formula & space group & method & result \\
\hline
Ca2 Ge1 P2 & P2$_{1}$/c & r2SCAN & E_above_hull 60 meV per atom; atomisation energy per atom 3.93 eV atom⁻¹; density 3.14 g cm⁻³ \\
CaV$_{2}$O$_{5}$ (calcium vanadium oxide) & Pmmn & HSE06 & computed bandgap energy 3.32 eV \\
Sc$_{2}$MoFe$_{3}$ intermetallic & P6$_{3}$/mmc & r2SCAN & hyperbolic bandwidth 0.00 eV; average interband ε₂ between 800 and 2500 nm 45 \\
Ni2(O3)(SO4) & Pmn21 & r2SCAN+U shifted to the HSE06 gap & refractive index along the a axis at 589 nm 1.99; b-axis refractive index at 589 nm 1.83; index of refraction for c-polarized light (589 nm) 1.86 \\